Simulation summary

| crystal | symmetry | system | functional | WF [eV] |
|---|---|---|---|---|
| orthorhombic Rh3GeBi2(010) surface | Cmc21 | slab thickness = 10.1 Å | DFT-PBEsol | 4.5 |